DFT results

Task: estimate the r2SCAN+U result for the (2$\bar{1}$1) surface plane of MgV$_3$O$_6$ in P1, no. 1.
Answer: adsorption energy of H on an anion -0.74 eV

Q: What does HSEsol give for Sr$_4$Th$_3$Sn$_2$As$_8$ in R$\bar{3}$m, no. 166?
A: The energy of formation is -1.27 eV/atom.

Task: estimate the r2SCAN+rVV10 result for Ge31MoAsTe7Se24 in Cm (remark: the magnetic order is undecided).
Answer: net moment 0.05 μB/atom

Q: What does DFT (r2SCAN) give for the (10-12) surface of Mg2Ni3Pt in P63/mmc?
A: The surface energy is 1.60 J/m2.

Q: What does DFT (r2SCAN) give for Ti$_8$AlB$_{18}$ in P6/mmm, no. 191?
A: The bulk modulus is 255 GPa.

Q: What does r2SCAN+rVV10 give for Cs$_{12}$(HF)(SH)$_6$(SeH)$_4$Te in Pm, no. 6?
A: The energy of formation is -1.01 eV/atom.

Q: What does r2SCAN+rVV10 give for Li$_4$Sn in P2$_1$3, no. 198?
A: The bulk modulus is 26 GPa.

Q: What does DFT (r2SCAN) give for the (100) surface plane of Sc$_4$Co$_2$GaGe in P4/mmm, no. 123 (remark: on the Sc2CoGa side of (100), next to Co and Sc)?
A: The energy of CH4's fragments side by side in r2SCAN is -1.16 eV.

Task: estimate the HSEsol result for ordered LiGa$_{0.8}$Al$_{2.2}$O$_2$N$_2$ in Pmc2$_1$, no. 26.
Answer: energy of formation -2.02 eV/atom

Q: What does hybrid DFT (HSE06) give for RbAlAs$_2$S$_5$ in P1, no. 1?
A: The calculated least direct gap is 3.05 eV and the calculated band gap with spin-orbit coupling is 2.65 eV.

Q: What does DFT (PBEsol) give for NaPt$_8$ in P$\bar{3}$m1, no. 164?
A: The shear modulus is 84 GPa and the Young's modulus is 225 GPa.

Task: estimate the DFT (r2SCAN) result for the (0001) surface of BaYS2 in R-3m.
Answer: work function 2.60 eV

Q: What does DFT-LDA give for V$_7$Ru$_8$Ga$_7$ in Cmmm, no. 65?
A: The volume is 13.1 Å³/atom.

Q: What does hybrid DFT (HSE06) give for Cu$_2$Nb$_7$TcO$_{20}$F in Cm, no. 8?
A: The calculated band gap is 1.81 eV.

Task: estimate the r2SCAN+rVV10 result for IrSbTe in P2$_1$3, no. 198.
Answer: energy of formation -0.48 eV/atom

Q: What does DFT (r2SCAN) give for TiMo2 in P-3m1?
A: The shear modulus is 53 GPa and the Young's modulus is 146 GPa.

Q: What does r2SCAN+rVV10 give for Pb$_8$BiNb$_5$Se$_{19}$ in Amm2, no. 38 (treated as non-magnetic)?
A: The energy of formation is -0.79 eV/atom.

Q: What does DFT (r2SCAN) give for Ba$_2$AgGaO$_4$ in P4/mmm, no. 123?
A: The net moment is 0.00 μB/atom.

Task: estimate the DFT (r2SCAN) result for the (20$\bar{2}$5) surface plane of Sc$_2$Fe$_3$Co in R$\bar{3}$m, no. 166.
Answer: surface energy 2.28 J/m2

Q: What does DFT (r2SCAN) give for the (112) surface plane of La$_2$WO$_6$ in I4$_1$/acd, no. 142?
A: The surface energy is 0.74 J/m2.

Task: estimate the DFT (r2SCAN) result for Mg$_3$Zr$_4$Si$_2$ in Amm2, no. 38.
Answer: density 4.37 g/cm³, energy above competing phases 230 meV/atom, cohesive energy 4.46 eV/atom and states at Fermi level 0.59 per eV per atom

Q: What does r2SCAN+rVV10 give for Y$_2$O$_2$(O$_2$) in C2/m, no. 12?
A: The calculated least direct gap is 3.60 eV.

Q: What does DFT (r2SCAN) give for Ruddlesden–Popper Ba$_3$Zr$_2$O$_7$?
A: The density is 6.08 g/cm³, the energy above competing phases is -1 meV/atom and the cohesive energy is 6.59 eV/atom.

Q: What does DFT (r2SCAN) give for V$_6$WRu in P4/mmm, no. 123?
A: The shear modulus is 64 GPa and the Young's modulus is 175 GPa.

Task: estimate the DFT (r2SCAN) result for MgNiInTaO$_6$ in R3, no. 146 (remark: the magnetic order is undecided).
Answer: net moment 0.20 μB/atom

Task: estimate the DFT (PBEsol) result for Rh$_3$In$_5$Te$_2$ in I$\bar{4}$3m, no. 217.
Answer: energy of formation -0.36 eV/atom

Q: What does DFT (r2SCAN) give for K$_5$Ti$_3$ON$_5$ in Ima2, no. 46?
A: The density is 2.68 g/cm³ and the cohesive energy is 4.41 eV/atom.

Q: What does DFT (PBEsol) give for A15 Mo$_3$Al?
A: The shear modulus is 131 GPa and the Young's modulus is 334 GPa.

Q: What does DFT (r2SCAN) give for the (021) surface plane of HfGeSi in Cmcm, no. 63?
A: The surface energy is 1.15 J/m2.

Q: What does DFT (r2SCAN) give for the (001) surface plane of Mn$_2$Si in C2/m, no. 12?
A: The adsorption energy of whole NH3 in r2SCAN is -1.19 eV.

Task: estimate the DFT (r2SCAN) result for Pt$_5$Zn$_2$ in Ibam, no. 72.
Answer: calculated band gap 0.00 eV

Task: estimate the HSE06+D3 result for LuYTe$_3$ in R3m, no. 160.
Answer: energy of formation -1.54 eV/atom